* thermal ALD recipe for RhAl on RhAl(110) (Al/Rh termination, pulse 1: Rh(acac)3, pulse 2: AlH(CH3)2), doses: 10 Pa for 2 s then 100 Pa for 10 s, with 5 s purges, acac: acetylacetonate: a mean-field microkinetic model on rev-vdW-DF2 (worse than guessing on published processes) (remark: this model missed its lab check; the model has no sink for the precursor's carbon, so any that stays limits growth; the cycles deposit an excess of the co-reactant's metal, with solid C favoured; the co-reactant alone keeps depositing its own metal) net Al deposition per ALD cycle at 300 °C 26 atoms/nm², net Rh deposition per ALD cycle at 300 °C 0.00 atoms/nm², net Al deposition per ALD cycle at 400 °C 470 atoms/nm², net Rh deposition per ALD cycle at 400 °C 0.00 atoms/nm²
* thermal ALD of Al3Ti on Al-terminated Al3Ti(110) from Ti(CH3)2Cp2, then Al(C2H5)3, doses: 10 Pa for 2 s then 100 Pa for 10 s, with 5 s purges: a mean-field microkinetic model on rev-vdW-DF2 (worse than guessing on published processes) (remark: this model missed its lab check; the model has no sink for the precursor's carbon, so any that stays limits growth; saturation is unsure, as dense layers rebuild the surface; no growth of Al3Ti, with solid TiC favoured; that may be false, as this functional puts deposition too far uphill) net Al deposition per ALD cycle at 400 °C 0.00 atoms/nm², net Ti deposition per ALD cycle at 400 °C 0.00 atoms/nm²
* thermal ALD of RuAl on Al-terminated RuAl(100) from RuCp2, then AlH3(N(CH3)3), doses: 10 Pa for 2 s then 100 Pa for 10 s, with 5 s purges: a mean-field microkinetic model on rev-vdW-DF2 (worse than guessing on published processes) (remark: this model missed its lab check; the model has no sink for the precursor's carbon, so any that stays limits growth; no growth of RuAl, with solid C favoured; that may be false, as this functional puts deposition too far uphill; not yet steady) net Al deposition per ALD cycle at 100 °C 0.0066 atoms/nm², net Ru deposition per ALD cycle at 100 °C 0.00 atoms/nm²
* thermal ALD of Al3Ta on Al-terminated Al3Ta(110) from TaCp(CO)4, then Al(CH3)3, then H2, doses: 10 Pa for 2 s then 100 Pa for 10 s then 100 Pa for 10 s, with 5 s purges: a mean-field microkinetic model on rev-vdW-DF2 (worse than guessing on published processes) (remark: this model missed its lab check; the model has no sink for the precursor's carbon, so any that stays limits growth; the cycles deposit an excess of the co-reactant's metal, with solid C favoured; the co-reactant alone keeps depositing its own metal) net Al deposition per ALD cycle at 400 °C 3.4 atoms/nm², net Ta deposition per ALD cycle at 400 °C 0.00 atoms/nm²
* thermal ALD of NiAl on Al/Ni-terminated NiAl(110) from NiCp(NO), then AlH3(N(CH3)3), doses: 10 Pa for 2 s then 100 Pa for 10 s, with 5 s purges: a mean-field microkinetic model on optB88-vdW//rev-vdW-DF2 (worse than guessing on published processes) (remark: this model missed its lab check; the model has no sink for the precursor's carbon, so any that stays limits growth; saturation is unsure, as dense layers rebuild the surface; the cycles deposit an excess of the co-reactant's metal, off the film's composition, with solid Al2O3 favoured; the co-reactant alone keeps depositing its own metal) net Al deposition per ALD cycle at 300 °C 1.2e+07 atoms/nm², net Ni deposition per ALD cycle at 300 °C 0.23 atoms/nm², net Al deposition per ALD cycle at 400 °C 1.1e+07 atoms/nm², net Ni deposition per ALD cycle at 400 °C 0.49 atoms/nm²
* thermal ALD cycle CoH(PF3)4 → purge → Al(CH3)3 → purge for CoAl on the Al/Co-terminated (110) surface of CoAl, doses: 10 Pa for 2 s then 100 Pa for 10 s, with 5 s purges: a mean-field microkinetic model on rev-vdW-DF2 (worse than guessing on published processes) (remark: this model missed its lab check; growth from the precursor alone may be false; no growth of CoAl, with solid C favoured; that may be false, as this functional puts deposition too far uphill; not yet steady) net Al deposition per ALD cycle at 300 °C 0.00 atoms/nm², net Co deposition per ALD cycle at 300 °C 0.00 atoms/nm², net Al deposition per ALD cycle at 400 °C 0.0084 atoms/nm², net Co deposition per ALD cycle at 400 °C 0.00 atoms/nm²
* thermal ALD of CuAl2 on Al-terminated θ-CuAl2(001) from Cu(hfac)2, then Al(N(CH3)2)3, then H2, doses: 10 Pa for 2 s then 100 Pa for 10 s then 100 Pa for 10 s, with 5 s purges, hfac: hexafluoroacetylacetonate: a mean-field microkinetic model on RPBE//rev-vdW-DF2 (worse than guessing on published processes) (remark: this model missed its lab check; the precursor already loosens a ligand as it lands; the model has no sink for the precursor's carbon, so any that stays limits growth; saturation is unsure, as dense layers rebuild the surface; no growth of CuAl2, with solid Al2O3 favoured; that may be false, as this functional puts deposition too far uphill) net Al deposition per ALD cycle at 100 °C 0.00 atoms/nm², net Cu deposition per ALD cycle at 100 °C 0.00 atoms/nm², net Al deposition per ALD cycle at 300 °C 0.00 atoms/nm², net Cu deposition per ALD cycle at 300 °C 0.00 atoms/nm²
* thermal ALD of TiAl on Al-terminated γ-TiAl(110) from Ti(C6H6)2, then Al(CH3CH(CH2)CH3)3, doses: 10 Pa for 2 s then 100 Pa for 10 s, with 5 s purges: a mean-field microkinetic model on RPBE//rev-vdW-DF2 (worse than guessing on published processes) (remark: this model missed its lab check; the model has no sink for the precursor's carbon, so any that stays limits growth; saturation is unsure, as dense layers rebuild the surface; no growth of TiAl; that may be false, as this functional puts deposition too far uphill) net Al deposition per ALD cycle at 100 °C 0.00 atoms/nm², net Ti deposition per ALD cycle at 100 °C 0.00 atoms/nm², net Al deposition per ALD cycle at 200 °C 0.00 atoms/nm², net Ti deposition per ALD cycle at 200 °C 0.00 atoms/nm², net Al deposition per ALD cycle at 300 °C 0.00 atoms/nm², net Ti deposition per ALD cycle at 300 °C 0.00 atoms/nm²
* IrAl film grown by thermal ALD from successive IrF6, Al(CH3)2Cl and H2 exposures, in that order, on Al/Ir-terminated IrAl(110), doses: 10 Pa for 2 s then 100 Pa for 10 s then 100 Pa for 10 s, with 5 s purges: a mean-field microkinetic model on rev-vdW-DF2 (worse than guessing on published processes) (remark: this model missed its lab check; saturation is unsure, as dense layers rebuild the surface; by-products leave only because the model's crowding weakens their binding; self-limited growth; the outcome rests on a by-product's vapour pressure, which is very unsure) net Al deposition per ALD cycle at 400 °C 5.5 atoms/nm², net Ir deposition per ALD cycle at 400 °C 4.3 atoms/nm²
* thermal ALD of Al3Sc on Al/Sc-terminated Al3Sc(111) from ScCp3, then Al(CH3)3, doses: 10 Pa for 2 s then 100 Pa for 10 s, with 5 s purges: a mean-field microkinetic model on r2SCAN+rVV10//rev-vdW-DF2 (worse than guessing on published processes) (remark: this model missed its lab check; the precursor already loosens a ligand as it lands; the model has no sink for the precursor's carbon, so any that stays limits growth; no growth of Al3Sc, with solid C favoured; that may be false, as this functional puts deposition too far uphill; the co-reactant alone keeps depositing its own metal) net Al deposition per ALD cycle at 300 °C 0.71 atoms/nm², net Sc deposition per ALD cycle at 300 °C 0.00 atoms/nm²